{"formula": "Mg2Cd4S5Te", "sg": "Cm", "xc": "DFT-HSE06", "mean bond length at the S site for 4-fold coordination [Å]": 2.540}
{"formula": "Ba3InSe4Cl", "sg": "I4/mcm", "case": "neutral V_Ba (14-fold site), 36-atom cell", "xc": "N12", "remark": "doubtful: the moment doesn't fit the electron count, so bands are partly filled on this k-mesh", "net spin magnetization integrated over the cell [μB]": 1.728, "maximum site-projected spin moment [μB]": 0.083}
{"formula": "TaPd", "sg": "P4/nmm", "case": "(110) surface plane, 9.3 Å film", "xc": "DFT-r2SCAN", "electronic density of states near the Fermi level (within about 0.2 eV) [states/eV per atom]": 0.770}
{"formula": "ordered Cd0.2Hg0.8S0.2Se0.8", "sg": "Imm2", "case": "neutral S_i, 30-atom cell", "xc": "DFT-HSE06", "calculated width of the largest electronic gap close to E_F [eV]": 0.595, "calculated occupied-unoccupied gap [eV]": 0.595}